formula	symmetry	method	remark	result
CaYNi2P2	P-3m1	r2SCAN	-	free-carrier plasma frequency 3.78 eV; RMS Fermi velocity 5.98 ×10⁵ m/s; interconnect figure of merit ρλ 21.7 ×10⁻¹⁶ Ω m²; min. plasma freq. 0.56 eV; largest principal plasma frequency 4.61 eV; ρλ product along the best axis 14.6 ×10⁻¹⁶ Ω m²
Fe4NiRh	C2/m, monoclinic	r2SCAN	-	minimum Fe–Fe interatomic distance 2.47 Å; shortest Fe–Ni distance 2.50 Å; shortest Fe–Rh distance 2.55 Å
K2YNpSe4	P2/m	r²SCAN+rVV10	-	hole effective mass along the b axis 0.31 m_e; mh* (10° from a*) 12 m_e; hole effective mass at 10 degrees from the crystallographic c direction 36 m_e
tetragonal PdO	P42/mmc	r2SCAN	-	shortest Pd–O distance 2.03 Å
Y2CoRh	P4/mmm	r2SCAN	-	shortest Y–Co distance 2.94 Å; shortest Y–Rh distance 2.96 Å
Mg2TaAl5	I4/mmm, tetragonal	r2SCAN	-	number of electrons in occupied 5d states per Ta atom 4.4; band center ε_5d − EF of occupied Ta states -2.62 eV; number of electrons in occupied 3p states per Al atom 2.4; band center ε_3p − EF of occupied Al states -3.85 eV
NASICON-type BaZr4(PO4)6	-	HSE06	-	calculated lowest direct bandgap 6.46 eV; calculated Eg (with SOC) 6.43 eV
La3YGe2	Immm, orthorhombic	r2SCAN	-	N_5d(EF) of La in states/(eV·La atom) 0.72; N_4f(EF) of La in states/(eV·La atom) 0.082; N_4d(EF) of Y in states/(eV·Y atom) 1.04; N_4s(EF) of Ge in states/(eV·Ge atom) 0.010; N_4p(EF) of Ge in states/(eV·Ge atom) 0.17
Ag2ZnIn	P4mm	r2SCAN	-	bare Drude plasma energy 8.18 eV; lowest bare plasma energy over all polarisations 7.66 eV; energy of the lowest plasmon mode 10.11 eV; quasi-static Q_LSPR (−ε1/ε2) at 633 nm 1.0; total solar absorptance of an opaque surface 20 %; luminous transmittance T_lum for a 10 nm thin film 21 %
Ni5Cu3	Cmmm, orthorhombic	r2SCAN	-	DOS at EF 0.77 per eV per atom
Rh4CuZn3	I4/mmm	r2SCAN	-	worst-axis resistivity scaling figure of merit ρ0 × λ 10.5 ×10⁻¹⁶ Ω m²
MnPaBr6	R-3, rhombohedral	r²SCAN+U+rVV10	-	EFG tensor eigenvalue Vzz for Mn -0.108 ×10²¹ V/m²; asymmetry parameter η of the Mn EFG tensor 0.00; Mn NQCC (absolute value) 0.860 MHz; highest nuclear quadrupole resonance frequency of manganese 0.258 MHz; EFG tensor eigenvalue Vzz for Br 16.1 ×10²¹ V/m²; asymmetry parameter η of the Br EFG tensor 0.39
Y2Pd2Bi	P4/mbm, tetragonal	r2SCAN	-	average Bader volume of Y 15.7 Å3; average Bader volume of Pd 24.9 Å3; average Bader volume of Bi 32.3 Å3
Y5Ag4Al	P4/mmm	r2SCAN	-	absorption cross section per unit volume of a small sphere in water from 400 to 700 nm 26 μm²/μm³; absorption cross section per unit volume of a small sphere in water from 700 to 1350 nm 7.8 μm²/μm³
YbMnGe	P-62m, hexagonal	r2SCAN	-	DOS at EF 1.06 per eV per atom
C18H14N2O3S	P-1, triclinic	r²SCAN+rVV10	-	electron effective mass along a direction 21° from [1−10] 3.5 m_e; electron effective mass along a direction 5° from [01−1] 9.7 m_e; electron effective mass along a direction 15° from [111] 20 m_e
Hg9O2F14	P-3, trigonal	r²SCAN+rVV10	-	average net Bader charge per Hg atom 1.29 e; average net Bader charge per O atom -0.93 e; average net Bader charge per F atom -0.70 e
ordered Hg0.5Cd0.5O	C2/m, monoclinic	HSE06	-	calculated energy gap 1.9 eV
trihafnium tetranitride	R-3m, rhombohedral	r²SCAN shifted to the HSE06 gap	-	calculated absorption edge offset above Eg 0.72 eV; absorption threshold for vertical transitions at α = 10 μm⁻¹ 3.62 eV; direct-transition absorption coefficient α(589 nm) 0.00 per μm; η_max of an ideal 0.5 μm thick solar cell (direct transitions only) 6.2 %
TaRhGa	P63/mmc, hexagonal	r2SCAN	metallic, and in good metals electrons carry most of the heat	Pugh's ratio B/G 3.83; longitudinal sound velocity 4.69 km/s; sound velocity vT (shear mode) 2.07 km/s; mean acoustic wave velocity 2.33 km/s; Debye temperature TD 281 K; minimum lattice thermal conductivity 0.81 W/(m·K)
Na4Mn3ZrSe8	R-3m, rhombohedral	r2SCAN	-	magnetic polarization J 0.43 T; spin polarization at EF 100 %
Ru2AlB2	I4/mmm, tetragonal	r2SCAN	-	Al NQCC (absolute value) 1.67 MHz; highest nuclear quadrupole resonance frequency of aluminum 0.500 MHz; EFG tensor eigenvalue Vzz for B -1.11 ×10²¹ V/m²; asymmetry parameter η of the B EFG tensor 0.00; B NQCC (absolute value) 1.09 MHz; highest nuclear quadrupole resonance frequency of boron 0.545 MHz
CaLaPuO6	P-31c, trigonal	r²SCAN+U	-	EFG tensor eigenvalue Vzz for Ca 2.74 ×10²¹ V/m²; asymmetry parameter η of the Ca EFG tensor 0.00; Ca NQCC (absolute value) 2.71 MHz; highest nuclear quadrupole resonance frequency of calcium 0.580 MHz; EFG tensor eigenvalue Vzz for La 4.48 ×10²¹ V/m²; asymmetry parameter η of the La EFG tensor 0.00
Sr3LaPt8	R3m, rhombohedral	r2SCAN	-	free-carrier plasma frequency 4.09 eV; RMS Fermi velocity 3.62 ×10⁵ m/s; interconnect figure of merit ρλ 11.9 ×10⁻¹⁶ Ω m²; min. plasma freq. 4.04 eV; largest principal plasma frequency 4.19 eV; ρλ product along the best axis 11.3 ×10⁻¹⁶ Ω m²